baddeleyite (ZrO₂), aluminum substitutional on zirconium next to a chlorine substitutional on oxygen (AlZr–ClO), charge -1, spin 1/2, on the O site with 3 Zr at a mean 2.09 Å, about C1 symmetry, nucleus: Zr with 6 O at 2.11 to 2.29 Å and 1 Cl at 2.52 Å, with the most spin / HSE (remark: hardly checked against measurements for such a metal; much of the isotropic part may be the PAW potential's error; the isotropic part is numerically unsure by about 3 MHz; the orbital term is left out, and may be large; the isotropic part lacks core polarization) / principal ⁹¹Zr hyperfine value (smallest in size) 35.2 MHz / principal ⁹¹Zr hyperfine value (middle in size) 61.2 MHz / principal ⁹¹Zr hyperfine value (largest in size) 76.0 MHz